Computed values

We ran GGA-PBE on WCrNb2Ta2N6 (space group P-6) (remark: doubtful) and found that its mass per unit volume is 10.88 g cm⁻³, its mean NN distance is 2.066 Å, its a is 5.160 Å, its unit-cell parameter c is 5.741 Å and its average of the 6 shortest interatomic distances from the Cr site is 2.104 Å. We ran GGA-PBEsol on Al2AsSb (space group Cm) (Cm order with 50% unlike pairs) and found that its mass per unit volume is 3.995 g cm⁻³, its mean NN distance is 2.518 Å, its a is 7.249 Å, its lattice constant b is 4.192 Å, its unit-cell parameter c is 7.268 Å and its conventional unit cell angle β is 109.4 degrees. We ran GGA-PBEsol on Hf3TaTi4Si8 (space group Pm) and found that its mass per unit volume is 7.643 g cm⁻³, its mean NN distance is 2.505 Å, its a is 6.606 Å, its lattice constant b is 3.684 Å, its unit-cell parameter c is 10.11 Å and its conventional unit cell angle β is 90.23 degrees. When Nb2O5 (space group I4/mmm) is calculated with GGA-PBEsol, the mass per unit volume is 3.367 g cm⁻³, the mean NN distance is 1.904 Å, the a is 5.225 Å, the unit-cell parameter c is 9.605 Å and the average of the 5 shortest interatomic distances from the Nb site is 1.911 Å. Experimentally, Nb2O5 (phase not stated) has a density of 4.55 g/cm³. We ran GGA-PBE on HfSi2O6 (space group C2) and found that its mass per unit volume is 3.763 g cm⁻³, its mean NN distance is 1.666 Å, its a is 9.911 Å, its lattice constant b is 5.009 Å, its unit-cell parameter c is 5.881 Å and its conventional unit cell angle β is 91.75 degrees. When Hf5SiN8 (space group R-3m) is calculated with GGA-PBE, the mass per unit volume is 9.742 g cm⁻³, the mean NN distance is 2.047 Å, the a is 6.367 Å, the unit-cell parameter c is 15.04 Å and the mean first-shell distance at the Hf site is 2.150 Å. We ran GGA-PBEsol on In2CaSe4 (space group I-4) and found that its mass per unit volume is 4.985 g cm⁻³, its mean NN distance is 2.639 Å, its a is 6.807 Å, its unit-cell parameter c is 8.418 Å and its average of the 4 shortest interatomic distances from the Ca site is 2.981 Å. We ran GGA-PBEsol on beta-Ga2O3 (space group C2/m) and found that its mass per unit volume is 5.884 g cm⁻³, its mean NN distance is 1.868 Å, its a is 12.28 Å, its lattice constant b is 3.050 Å, its unit-cell parameter c is 5.813 Å and its conventional unit cell angle β is 103.7 degrees. As measured, it has a density of 5.9 g/cm³ (β) and a = 4.982, c = 13.433 Å (298 K, on the paper's own axes). We ran GGA-PBE on TaAlO4 (space group Cmc2_1) and found that its mass per unit volume is 6.143 g cm⁻³, its mean NN distance is 1.851 Å, its a is 3.635 Å, its lattice constant b is 16.12 Å, its unit-cell parameter c is 5.018 Å and its average of the 7 shortest interatomic distances from the Al site is 2.237 Å. As measured, TaAlO4 (alumotantite, Pbcn) has a density of 7.47 g/cm³. When TiTaB2 (space group R-3m) is calculated with GGA-PBE, the mass per unit volume is 8.745 g cm⁻³, the mean NN distance is 2.277 Å, the a is 3.232 Å, the unit-cell parameter c is 15.77 Å and the average of the 6 shortest interatomic distances from the B site is 2.282 Å. We ran GGA-PBE on Pb3SnTi2O9 (space group P-3m1) (remark: doubtful) and found that its mass per unit volume is 8.281 g cm⁻³, its unit-cell parameter c is 7.028 Å and its average of the 6 shortest interatomic distances from the Sn site is 2.073 Å. We ran r2SCAN+rVV10 on Cd2SeTe (space group P4/nmm) (started as Pmn21) and found that its mass per unit volume is 7.061 g cm⁻³, its mean NN distance is 2.820 Å, its a is 4.155 Å, its unit-cell parameter c is 11.75 Å and its shortest interatomic distance involving Cd is 2.758 Å. We ran PBE+D3(BJ) on SnPbAs2 (space group R3m) and found that its mass per unit volume is 5.880 g cm⁻³, its mean NN distance is 2.664 Å, its a is 4.167 Å, its unit-cell parameter c is 26.81 Å and its average of the 4 shortest interatomic distances from the Sn site is 2.661 Å. When Ti2LuLaO6 (space group P4/mmm) is calculated with GGA-PBE, the mass per unit volume is 7.043 g cm⁻³, the mean NN distance is 2.099 Å, the a is 3.908 Å, the unit-cell parameter c is 7.807 Å and the average of the 12 shortest interatomic distances from the Lu site is 2.712 Å. We ran GGA-PBEsol on B7N6Sb (space group I-4m2) and found that its mass per unit volume is 4.460 g cm⁻³, its mean NN distance is 1.640 Å, its a is 2.589 Å, its unit-cell parameter c is 31.27 Å and its average of the 4 shortest interatomic distances from the Sb site is 2.589 Å. We ran GGA-PBE on Zr2CN (space group C2/c) and found that its mass per unit volume is 6.861 g cm⁻³, its mean NN distance is 2.308 Å, its a is 11.40 Å, its lattice constant b is 6.585 Å, its unit-cell parameter c is 5.702 Å and its conventional unit cell angle β is 109.5 degrees.